Compound, System, Functional, Remark, Result
amorphous hydrogenated silicon carbonitride (a-SiCN:H) containing 39 at.% hydrogen (Si36N22C28H54 model), "reaction Si-N + H2 → Si-H + H-N of one molecule with one Si-N bond, at one 1.73 Å bond picked as typical, with the attacked Si bonded to 2 N and 2 C, and the leaving N to 1 H and 2 Si at angles of 121° and 123° to the bond", transition-state theory on r2SCAN+rVV10, not checked against measurements; the glass is a bond-switching model; no tunnelling or back reaction, "lg A at 900 °C (prefactor A in s⁻¹, incl. ZPVE contribution) 10.5"
"hydrogenated amorphous silicon carbide (a-SiC:H, 42 at.% H, Si40C44H60 cell)", "reaction Si-Si + H2 → Si-H + H-Si of one molecule with one Si-Si bond, at one 2.4 Å bond picked as typical, with the attacked Si bonded to 3 C and 1 Si, and the leaving Si to 1 H, 1 C and 2 Si at angles of 106°, 107° and 115° to the bond", transition-state theory on r2SCAN+rVV10, not checked against measurements; the glass is a bond-switching model; other bonds change too; the highest of 2 saddles; a higher saddle may lie on the way; no tunnelling or back reaction, "lg A at 25 °C (prefactor A in s⁻¹, incl. ZPVE contribution) 10.6; decadic logarithm of the rate coefficient in s⁻¹ for a molecule in the site neighbouring the bond at 400 °C -8.6; common logarithm of the rate per bond in s⁻¹ at sorption equilibrium with 1 bar of gas at 400 °C -12.1; lg A at 400 °C (prefactor A in s⁻¹, incl. ZPVE contribution) 10.4; decadic logarithm of the rate coefficient in s⁻¹ for a molecule in the site neighbouring the bond at 900 °C -0.7; common logarithm of the rate per bond in s⁻¹ at sorption equilibrium with 1 bar of gas at 900 °C -4.2"
"SiOCN (amorphous, 11 at% H, model formula Si40O40N18C10H14)", "reaction Si-N + H2 → Si-H + H-N of one molecule with one Si-N bond, at one 1.77 Å bond picked as typical, with the attacked Si bonded to 1 O, 2 N and 1 C, and the leaving N to 3 Si at angles of 107° and 122° to the bond", transition-state theory on r2SCAN+rVV10, not checked against measurements; the glass is a bond-switching model; the attacked bond doesn't fully break; no tunnelling or back reaction, "lg A at 25 °C (prefactor A in s⁻¹, incl. ZPVE contribution) 13.2; decadic logarithm of the rate coefficient in s⁻¹ for a molecule in the site neighbouring the bond at 400 °C 4.2; common logarithm of the rate per bond in s⁻¹ at sorption equilibrium with 1 bar of gas at 400 °C -12.9; lg A at 400 °C (prefactor A in s⁻¹, incl. ZPVE contribution) 12.8; decadic logarithm of the rate coefficient in s⁻¹ for a molecule in the site neighbouring the bond at 900 °C 7.6; common logarithm of the rate per bond in s⁻¹ at sorption equilibrium with 1 bar of gas at 900 °C -4.7"
fluorosilicate glass (SiOF) with 7% F (modelled as Si36F8O68), "reaction Si-F + HF → Si-F + HF of one molecule with one Si-F bond, at one 1.58 Å bond picked for a low transition state, with the attacked Si bonded to F at 1.58, O at 1.60, O at 1.61 and O at 1.61 Å, and the leaving F to Si at 1.58 Å, the 2nd of 2 such", transition-state theory on r2SCAN+rVV10, not checked against measurements; the glass is a bond-switching model; no tunnelling or back reaction, "lg A at 900 °C (prefactor A in s⁻¹, incl. ZPVE contribution) 11.9"